DFT results

crystal  symmetry  system  functional  remark  result
Ru2GaB  P21/m  point defect Si_Ga, 1 in 8  HSE03  -  density of states within about 0.4 eV of the Fermi energy 0.308 states/eV per atom
TiCu2  P63/mmc  (10-10) surface, 12.5 Å film  r2SCAN  -  E_surf 1.87 J m⁻²
Sr2FeTaO6  P21/c  (010) surface, 11.2 Å film  HSE06  not the ground state  valence band maximum below the vacuum level 6.34 eV
CaRhN  P4/mmm  (110) surface, 5.0 Å film  r2SCAN+SOC  -  E_surf 0.80 J m⁻²
TiTa2NbC4  I-4m2  (100) facet, 11.0 Å film  HSE06  -  density of states within about 0.2 eV of the Fermi energy 0.320 states/eV per atom
In2GaAl3Sb6  P-4m2  neutral Al interstitial, 24-atom cell, from the pure elements  HSE06  doubtful: it includes the strain energy of another functional's geometry  E_form 2.43 eV
YHfSb  P4/nmm  -  TM  -  E_f -0.85 eV per atom
Sc2SbS  R3m  -  mBEEF  -  computed bandgap energy 0.00 eV